Q: What does HSE06//r2SCAN+rVV10 give for HCl-loaded (6.1 per nm²) GaN(10-10) with one OH bound to each top Ga and one H bound to each top N (periodic surface cell, 0.99 nm² in area) (remark: a rebuilt layer, which a real surface needn't reach)?
A: The shift of the vacuum level from the unmodified surface (against the potential deep in the slab) is 1.17 eV.

Q: What does HSE06//r2SCAN+rVV10 give for a rearranged hydroxyl-terminated (OH) hexagonal La2O3(0001) slab in which Br atoms replace 2.5 OH groups per nm² (periodic surface cell, 1.20 nm² in area) (remark: a rebuilt layer, which a real surface needn't reach)?
A: The shift of the vacuum level from the unmodified surface (against the potential deep in the slab) is 1.29 eV.

Task: estimate the r2SCAN+rVV10 result for initially bare 4H-SiC(11-20) slab + 1.9 H nm⁻² (periodic surface cell, 1.07 nm² in area) (remark: this method missed its lab check on level shifts).
Answer: shift of the vacuum level from the unmodified surface (against the potential deep in the slab) -0.16 eV

Q: What does RPBE//r2SCAN+rVV10 give for AlN(0001) with every outermost Al singly capped (NH2:NH3 = 3:1), following NH2 → Br ligand exchange at 9.0 nm⁻² (periodic surface cell, 1.00 nm² in area) (remark: a rebuilt layer, which a real surface needn't reach; the polar slab has an unscreened field)?
A: The shift of the vacuum level from the unmodified surface (against the potential deep in the slab) is 3.06 eV.

Task: estimate the HSE06//r2SCAN+rVV10 result for H-saturated diamond(100)-(2×1) (one H per dimer atom) bearing 2.0 adsorbed HF per nm² (periodic surface cell, 1.01 nm² in area) (remark: a rebuilt layer, which a real surface needn't reach; r2SCAN+rVV10 missed its lab check on level shifts).
Answer: shift of the vacuum level from the unmodified surface (against the potential deep in the slab) 0.77 eV

Q: What does RPBE//r2SCAN+rVV10 give for fluorine-modified α-Al2O3(1-102) (0.8 O/nm² of the bare surface replaced, each by 2 F) (periodic surface cell, 1.22 nm² in area)?
A: The shift of the vacuum level from the unmodified surface (against the potential deep in the slab) is 0.54 eV.

Q: What does r2SCAN+rVV10 give for a rearranged configuration of a-Si3N4 with surface NH2 and NH after HF adsorption at 6.9 molecules/nm² (periodic surface cell, 1.16 nm² in area) (remark: a rebuilt layer, which a real surface needn't reach; one patch of a glass that a learned potential made; the starting surface has a lower form)?
A: The shift of the vacuum level from the unmodified surface (against the potential deep in the slab) is 0.37 eV.

Q: What does rev-vdW-DF2//r2SCAN+rVV10 give for H-terminated Ge(111) (one H per top Ge atom) with 2.4 H per nm² replaced by F (periodic surface cell, 1.25 nm² in area) (remark: r2SCAN+rVV10 missed its lab check on level shifts)?
A: The shift of the vacuum level from the unmodified surface (against the potential deep in the slab) is 0.88 eV.

Q: What does HSE06//r2SCAN+rVV10 give for initially clean Si(100)-p(2×2) with buckled dimers after adsorption of 3.4 S atoms per nm² (periodic surface cell, 1.18 nm² in area) (remark: a rebuilt layer, which a real surface needn't reach; r2SCAN+rVV10 missed its lab check on level shifts)?
A: The shift of the vacuum level from the unmodified surface (against the potential deep in the slab) is 0.56 eV.

Q: What does HSE06//r2SCAN+rVV10 give for a restructured amorphous InGaZnO4 surface bearing OH groups following uptake of 5.2 HCl per nm² (periodic surface cell, 1.16 nm² in area) (remark: a rebuilt layer, which a real surface needn't reach; one patch of a glass that a learned potential made)?
A: The shift of the vacuum level from the unmodified surface (against the potential deep in the slab) is 1.18 eV.

Q: What does rev-vdW-DF2//r2SCAN+rVV10 give for initially clean GaAs(110) after adsorption of 3.0 F atoms per nm² (periodic surface cell, 1.35 nm² in area) (remark: a rebuilt layer, which a real surface needn't reach; r2SCAN+rVV10 missed its lab check on level shifts)?
A: The shift of the vacuum level from the unmodified surface (against the potential deep in the slab) is 0.91 eV.